compound; symmetry; system; theory; result
Au4AgIn; C2/m; +1.6% uniaxial strain along [001]; PET-OMAD-S (machine-learned potential); "energy difference ΔE with respect to the unstrained lattice 0.849 meV per atom; σ_uniaxial (tensile > 0) 0.947 GPa"
Zr3Ta6B2C; C2/m; -; GGA-PBEsol; "density of states N(E) averaged over approximately EF ± 0.4 eV 0.655 states/eV per atom; highest zone-center phonon frequency of the computed cell 729.9 1/cm; ΔH_mix relative to ZrTa2C (Cmmm) and ZrTa2B (Cmmm) -5.042 meV per atom"